Cs2KNa3Rb2S4 (Fmm2, No. 42); LDA; average volume per atom 28 Å³/atom